Simulation summary

crystal & case & theory & remark & TS energy relative to separated reactants [eV] & E$_a$ from the adsorbed state [eV] & ΔE$_{TS}$, inhibited minus uninhibited surface, each at its best site [eV] & reaction energy from the separated reactants to the adsorbed products [eV] & E(separated products) − E(separated reactants) [eV] \\
\hline
a-SiO$_2$ with a surface OH coverage of 4.1 per nm² & reaction O-H* + HfCpCl3 → O-HfCl3* + CpH (HfCpCl3 = trichloro(cyclopentadienyl)hafnium) at a full inhibitor layer of bis(dimethylamino)dimethylsilane (bound by SiMe2(NMe2)2 + H* → SiC4H12N* + C2H7N; 2.1 per nm²), less one molecule per cell,, 1.45 nm² cell & r²SCAN+rVV10 & not checked against measurements; one patch of a glass that a learned potential made; the reference layer relaxed to a lower form; the slab has a lower form & 0.84 & 1.55 & 0.86 & 0.13 & 0.12 \\